Computed values

M08-SO predicts that CdTiO3 (Pnma) has an onset of strong absorption (10 per μm) of 7.306 eV, a reflectance at 589 nm of 11.82 %, a refractive index at 589 nm of 2.048, an extinction coefficient at 589 nm of 0.000, a refractive index at 193 nm of 2.521 and an extinction coefficient at 193 nm of 0.000.
DFT (LDA) predicts that Sn2Ge3Se2Te3 (C2/m, monoclinic) (remark: doubtful: it includes the strain energy of another functional's geometry) has a formation energy of -0.21 eV per atom.
MS-B86bl gives Zr3Rh (Pm-3n, cubic) (in the Nb3Rh lattice) a calculated band gap of 0.00 eV. Experimentally, unstrained Zr3Rh (phase not stated) has a band gap of 0 eV (a metal, no gap).
sX-LDA gives ZnAl2GeO6 (R3, rhombohedral) a calculated smallest direct gap of 6.244 eV.
DFT-PBEsol predicts that SrAg2Te2 (I4/mmm, tetragonal) has a hole mass (harmonic mean over directions) of 0.400 m_e, a shear modulus (Hill average) of 15.65 GPa, a Young's modulus (Hill average) of 42.51 GPa, an energy relative to the P-3m1 structure of 42.38 meV/atom and a Poisson's ratio (Hill average) of 0.358.
DFT-PBEsol predicts that Mg2Hg2SSe3 (R3m) has a volume of 26.6 Å³ per atom.
DFT-PBEsol predicts that La8Bi2Te4SeS (C2/m, monoclinic) has a lowest optical phonon at the zone centre (negative if imaginary) of 47.38 cm⁻¹.
SevenNet-l3i5+D3(BJ) (machine-learned potential) gives Hg3ZnS2Te2 (P3m1, trigonal) (ε_biax = +1.2% in the (0001) plane) an energy relative to the unstrained cell of 1.687 meV/atom and a mean in-plane stress, positive in tension of 0.785 GPa.
DFT-PBEsol gives Y4Ag2InGa (R-3m, rhombohedral) a volume of 23.5 Å³ per atom.
DFT-HSE06 predicts that NaLiSc2S4 (P3m1, trigonal) (pressurized to 4 GPa) has a volume of 18.1 Å³ per atom.
PBEsol+DMFT gives Fe5RhPt2 (I4/mmm) a calculated band gap of 0.00 eV.
r²SCAN+D3(BJ) gives 1T-tantalum disulphide (ε_[11-20] = -1.5%, uniaxial) a density of states within about 0.2 eV of the Fermi level of 0.486 states/eV per atom, a mean Fermi velocity of 5.449 10⁵ m/s, an energy relative to the unstrained cell of 2.332 meV/atom and a uniaxial stress, positive in tension of -2.577 GPa.
PET-MAD-S 1.6 (machine-learned potential) predicts that Ta3In2Te6 (R32, rhombohedral) has a bulk modulus of 37 GPa.
DFT-HSE06 predicts that CaLu2ZrO6 (R3, rhombohedral) has a formation energy of -3.56 eV per atom.
DFT-PBEsol gives ScHfAu4Si2 (Amm2, orthorhombic) a density of states within about 0.2 eV of the Fermi level of 0.311 states/eV per atom.
DFT-PBEsol predicts that B6P2AsSb3 (P3m1) has a volume of 15.0 Å³ per atom.